Calculated properties

Crystal, Space group, Theory, Bulk modulus K [GPa]
Au4Cu5Pt, P4/mmm, DFT (PBEsol), 182
Mg5Pt2, C2/c, DFT (PBEsol), 65
Ga2Li2S3Se, C2, PET-MAD-S 1.6+D3(BJ) (machine-learned potential), 46
Bi3In3SeTe5, Cm, DFT (r2SCAN), 21
Co2NiTi6W3, Cmmm, DFT (PBEsol), 194
AgInSr3, Cmcm, DFT (PBEsol), 24
Co2Ir3, R-3m, DFT (PBEsol), 316
CsKNa2SeTe, P4mm, PET-OMat-S (machine-learned potential), 15
S2Te2Y3, C2/m, DFT (PBEsol), 56
ordered Sr0.8Ca0.2Te, I4/mmm, DFT (PBEsol), 36
PtRh4V3, Amm2, MACE-MPA-0 (machine-learned potential), 220
Ni2RuW, I-4m2, DFT (PBEsol), 294
FrCs3CuBr3, Amm2, PET-MAD-S 1.6 (machine-learned potential), 9
AuS2ScSeSn, Cmcm, DFT (PBEsol), 51
HfInScZn, P4mm, MACE-MPA-0 (machine-learned potential), 85
AgCuPt3W, I4/mmm, PET-OMAD-S (machine-learned potential), 208
Fe2Pd6CuAg, Cm, PET-OMat-S (machine-learned potential), 141
AuGaZn4, P4/mmm, DFT (PBEsol), 97
HfN5Ti2Zr2, Immm, DFT (PBEsol), 276
N3ScZr2, P-3m1, SevenNet-0 (machine-learned potential), 246
Ac2S2Te, P-3m1, DFT (PBEsol), 54
Ag4Ta3NbO12, Im-3m, SevenNet-l3i5 (machine-learned potential), 206
KAgO2, P2/m, DFT (r2SCAN), 55
Se2TeZn3, Cc, DFT (PBEsol), 59